Computed values

Crystal & Space group & Case & Method & Remark & Result \\
\hline
orthorhombic Gd₂Mo₃O₁₂ & - & Cuᵢ & r2SCAN meta-GGA & - & binding energy of one added Cu atom -2.15 eV; volume that one added Cu atom takes up -9.5 Å³; change of the cell's net moment with one Cu atom added 1 μB \\
Li₂Hf₃Te₇ & No. 146 & Cuᵢ & r²SCAN+rVV10 & may include the filling of a band & binding energy of one added Cu atom -0.41 eV \\
Wadsley–Roth Nb₉VO₂₅ & - & Cuᵢ & r2SCAN meta-GGA & may include the filling of a band & binding energy of one added Cu atom -1.49 eV \\